When the reaction O-AlMeCl* + N2O → O-AlCl(OMe)* + N2 (oxidant's insertion; following O-H* + AlMe2Cl → O-AlMeCl* + CH4; the grafted Al is bonded to one O and one OH of the surface) on OH-terminated α-cristobalite SiO₂(101) with 4.9 OH nm⁻² as single silanols (in-plane supercell area of 1.63 nm²) is calculated with r2SCAN+rVV10, the TS bond length of the new Al-O bond is 1.88 Å, the TS bond length of the new C-O bond is 2.23 Å, the TS bond length of the scissile Al-C bond is 2.09 Å, the TS bond length of the scissile O-N bond is 1.52 Å and the lower limit on νi of the TS imaginary mode is 746 cm⁻¹.